Within DFT-r2SCAN, cubic titanium(II) hydride(111) surface is found to have a surface energy per unit area of 1.3 J m⁻².
Within DFT-r2SCAN, Ti4Zr3ScTlO16(001) surface in P1 (remark: may be polar) is found to have a surface energy per unit area of 0.2 J m⁻².
aluminium nitride(100) surface in Pmn2_1 was studied in DFT-r2SCAN, where its surface energy per unit area equals 2.6 J m⁻².
Within DFT-r2SCAN, Cu2LaBS4(11-21) surface in P3_121 is found to have a surface energy per unit area of 0.7 J m⁻².